When tetragonal CuCr2O4 [I41/amd] (gap: own, wavelength: 220, period: 114, width: 34, height: 171) is calculated with r2SCAN+U, with independent particles, the film's refractive index n at 220 nm is 2.69 and the film's extinction coefficient k at 220 nm is 0.98.